interstitial H near the interface of amorphous La2O3 on amorphous SiO2, 1.6 Å into the amorphous La2O3 from interface 1, bonded to 1 La + 1 O at charge +1, bonded to 3 La at charge -1
functional: TASK
remark: one site in one model; shallow levels aren't counted; its depth differs with its charge
equilibrium charge state for EF = E_VBM of a-La2O3: 1 e
defect charge state with the Fermi level at the conduction band edge of amorphous La2O3: -1 e

an O vacancy near the interface of amorphous La2O3 on amorphous HfO2, 4.3 Å into the amorphous HfO2 from interface 1, at a site bonded to 3 Hf
functional: DFT-HSE06
remark: one site in one model; shallow levels aren't counted; a nearby site is lower; a lower state of another sort isn't counted; includes a wider rearrangement of the stack; a lower structure may be missing
equilibrium charge state for EF = E_VBM of a-La2O3: 2 e
defect charge state with the Fermi level at the conduction band edge of amorphous La2O3: 0.00 e